Calculated properties

According to HSE12s+SOC, the (001) surface of LaRhSi [P213] (6.3 Å film) has a calculated bandgap energy of 0.0 eV. In experiments on bulk LaRhSi (cubic, P213), the band gap is 0 eV (a metal, no gap). According to hybrid DFT (HSE06), a (001)-oriented surface of La-Ir-In compound LaIrIn2 [Cmcm] (film 8.1 angstroms in thickness) has a calculated bandgap energy of 0.0 eV. At the WC level, the Sc-Pt-Zn compound Sc2Pt5Zn [Pbam] shows a calculated bandgap energy of 0.0 eV. At the HSE12 level, a (001)-oriented surface of zirconium cobalt germanide Zr3CoGe2 [Pnma] (film 15.6 angstroms in thickness) shows a calculated bandgap energy of 0.0 eV. At the HSE03 level, a (001)-oriented surface of cobalt chromium phosphide CoCrP2 [P21/m] (film 11.6 angstroms in thickness) shows a calculated bandgap energy of 0.0 eV. According to DFT (r2SCAN), CaMgS2 [Cmcm] has a calculated bandgap energy of 3.4 eV. At the rev-vdW-DF2 level, the Sc-Pt-Ag compound ScPtAg [P4/nmm] shows a calculated bandgap energy of 0.0 eV. According to hybrid DFT (HSE06), a (100)-oriented surface of CaGePt2Si [P4/nmm] (film 12.7 angstroms in thickness) has a calculated bandgap energy of 0.0 eV.